La1 O1 Sb1 Se2 [P4/nmm] by r²SCAN+rVV10 -> layer height h from lowest to highest nucleus 11.30 Å, lattice strain on going from bulk to free-standing monolayer -0.2 %, center-to-center distance between adjacent layers in the bulk 14.41 Å, shortest interlayer contact 3.48 Å